{"compound": "body-centered cubic Mo (110)/monoclinic Y2SiO5 (11-1) Schottky contact", "method": "r2SCAN+rVV10 with HSE06 band edges", "remark": "this method failed a lab check: a barrier's change between two metals on one substrate", "n-type barrier height [eV]": 2.04, "p-type barrier height [eV]": 4.52}
{"compound": "R-3m PtTe(0001) on Fm-3m SrCl2(110)", "method": "r2SCAN+rVV10", "shortest interatomic distance across the interface [Å]": 3.45, "potential step due to the interface dipole [eV]": 0.152}
{"compound": "hexagonal AlN (10-10) with a tetragonal SrO2 (001) overlayer", "method": "r2SCAN+rVV10", "interfacial work of separation [J/m2]": 1.38, "shortest interatomic distance across the interface [Å]": 1.55, "potential step due to the interface dipole [eV]": -0.939}
{"compound": "rhombohedral RbLaS2 (10-11) with a tetragonal Mo5Si3 (110) overlayer", "method": "r2SCAN+rVV10", "shortest interatomic distance across the interface [Å]": 2.44, "potential step due to the interface dipole [eV]": 2.29}